CaAl$_2$S$_4$ (I422) was studied in DFT (r2SCAN), where its Debye characteristic temperature from elastic data equals 385.5 K.
Within DFT-PBEsol, ZrAgAl (P$\bar{6}$m2) is found to have a Debye characteristic temperature from elastic data of 375.7 K.
BeHg$_2$Se$_3$ (Cmc2$_1$) was studied in MACE-MPA-0+D3(BJ) (machine-learned potential), where its Debye characteristic temperature from elastic data equals 182.8 K.
Within DFT-PBEsol, Al2C3 (C2/m) (remark: doubtful: it relaxed to a cell whose proportions differ from the given one's by over 8%) is found to have a Debye characteristic temperature from elastic data of 916.6 K.